DFT results

r2SCAN+rVV10 gives WZ Ga₀.₆₇Sc₀.₃₃N(0001) between Zr-terminated ZrB₂(0001) plates with no voltage across them (8 cation layers, chemically ordered alloy with zigzag chains of the minority cation, AlB₂-structured ZrB₂ strained to fit the film, single ferroelectric domain) (remark: not checked against measurements; an interface reacted) a perpendicular strain ε⊥ at the centre of the film, measured from bulk with the same in-plane lattice of 0.6 %. r2SCAN+rVV10 gives a shorted capacitor of tetragonal (P4mm) PbZr0.5Ti0.5O3 (001) between Ni(001) electrodes (16 cation planes thick, ending in (Zr,Ti)O2 below and PbO above, ordered alloy, fcc Ni strained to fit the film, single domain, polarized away from the top interface) (remark: not checked against measurements; an interface reacted) a perpendicular strain ε⊥ at the centre of the film, measured from bulk with the same in-plane lattice of -0.9 %.